Calculated properties

CuSnO2 (C2/m), -1.5% biaxial strain in the (010) plane
functional: MACE-MPA-0+D3(BJ) (machine-learned potential)
strain energy: 2.000 meV atom⁻¹
average in-plane normal stress (+ tensile, − compressive): -1.258 GPa

Ag2Co2In3Sb3 (P3m1, no. 156), -3.6% uniaxial strain along [1-100]
functional: PBEsol
remark: doubtful
strain energy: 4.663 meV atom⁻¹

Cr2Ga2S5Se (Cm, no. 8), spins alternating (001) planes
functional: r2SCAN+rVV10
atomic volume: 19.8 Å3/atom

AlFeLa2O6 (C2/m, no. 12), +3% biaxial strain in the (001) plane
functional: PBEsol
highest spin magnetic moment among all atomic sites: 3.960 Bohr magnetons
strain energy: 20.38 meV atom⁻¹
average in-plane normal stress (+ tensile, − compressive): 9.388 GPa